LaPd₂Ge₂ [No. 139] by PBE → density of states within about 0.2 eV of the Fermi level 0.568 states/eV per atom
HfGeO₄ [No. 59] by PBE (remark: doubtful) → hole mass (harmonic mean over directions) 3.436 m_e
AgAu₂N [No. 123], -1% (001) biaxial strain by PBE (remark: without LO-TO splitting) → top optical phonon 512 cm-1
TiCrN2 [Pmm2], on the lattice of TiWN2 by PBEsol → lowest optical phonon at the zone centre (negative if imaginary) 223.4 cm⁻¹
Al5InSb6 [P31m] by PBEsol → theoretical band gap 0.9 eV
MgZn [P-6m2], -0.75% biaxial strain in the (0001) plane by LDA (remark: without LO-TO splitting) → top optical phonon 269 cm-1
WTiSe2Te2 [P-6m2] by r²SCAN+rVV10 → density of states within about 0.2 eV of the Fermi level 0.484 states/eV per atom
Ge2AsP, sheet by LDA (remark: doubtful) → electron affinity 4.1 eV